DFT results

ωB97M-V/SMD//B3LYP-D4 with no outer waters gives [GeF(OH)₅]2- (solvent: water) (S = 0 state in an octahedral environment) an intrinsic atomic orbital (IAO) charge of the Ge atom of 1.68 e, an IAO charge on the F ligand of -0.69 e, a mean q_IAO per OH ligand of -0.60 e and an intrinsic atomic orbital (IAO) charge of the most positive hydrogen of 0.373 e.
ωB97M-V/SMD//B3LYP-D4 with no outer waters predicts that the [Ge(HO₂)(OH)₃(H₂O)] species in an aqueous medium (trigonal bipyramidal, singlet, ligand bound by 1 O, protonated at O; ligand, in any protonation state: peroxide) has an intrinsic atomic orbital (IAO) charge of the Ge atom of 1.75 e, a net charge on the HO₂ ligand from IAO population analysis of -0.55 e, a mean q_IAO per OH ligand of -0.46 e, a net IAO charge on the coordinated water molecule of 0.17 e and an intrinsic atomic orbital (IAO) charge of the most positive hydrogen of 0.438 e.